## AlMnNaF6 (space group P-31c)
r2SCAN+U results
mean Bader basin volume V_Bader of Na: 7.5 Å^3
mean Bader basin volume V_Bader of Mn: 10.4 Å^3
mean Bader basin volume V_Bader of Al: 3.0 Å^3
mean Bader basin volume V_Bader of F: 13.9 Å^3

## MnI2O6 (space group P2_1)
r²SCAN results
electron effective mass: 1.90 m_e

## C6H6CdN10O2S (space group P-1)
HSE results
theoretical minimum direct band gap: 4.22 eV
theoretical band-gap energy (incl. SOC): 4.21 eV

## Hf5MnN6 (space group C2/m)
r²SCAN results
magnitude of the Mn spin magnetic moment with spin-orbit coupling: 3.97 Bohr magnetons